Simulation summary

Calculations on the Be-vacancy pair (Be_B–Vac_N) in h-BN [P63/mmc] (experimental lattice constants, q = +2) with r2SCAN meta-GGA (remark: such values missed their lab check) yield a N 1s initial-state CLS (binding-energy scale, perfect-crystal reference) of one atom at a distance of 1.8 Å from the defect centre of 1.73 eV, a N 1s initial-state CLS (binding-energy scale, perfect-crystal reference) of one atom at a distance of 2.2 Å from the defect centre of 0.29 eV, a N 1s initial-state CLS (binding-energy scale, perfect-crystal reference) of one atom at a distance of 2.3 Å from the defect centre of 2.13 eV, a N 1s initial-state CLS (binding-energy scale, perfect-crystal reference) of one atom at a distance of 2.7 Å from the defect centre of 3.55 eV, an initial-state N 1s BE shift vs. pristine bulk (one atom at 3.0 Å from the defect center, lower-valued of 2 distinct environments there) of 0.31 eV and an initial-state N 1s core-level binding energy shift relative to the pristine crystal for an atom 3.0 Å from the defect center (higher value of 2 inequivalent site types at that distance) of 3.09 eV.